Computed values

Q: What does r2SCAN ΔSCF on r2SCAN+rVV10 geometries give for a surface Ta atom (bonded to 5 N, and to C of the adsorbate; 2.6 Å below the adsorbate-free surface's top heavy atom) beside reacted CF2 (split into C (on N and Ta) and 2 × F (on Ta)) on bare cubic TaN(100), distorted (coverage 0.65 per nm²) (remark: its lab check passed, but had no case like this; the thin slab distorts; the surface is metastable, as it has a lower form; the slab is probably too thin, so it may be 0.4 eV off; other products may be lower)?
A: The ΔBE(Ta 4f7/2) vs. the substrate peak is -0.61 eV, the ΔBE_initial(Ta 4f7/2) vs. substrate peak is -0.86 eV and the final-state term of ΔE_B(Ta 4f7/2) relative to the substrate peak is 0.25 eV.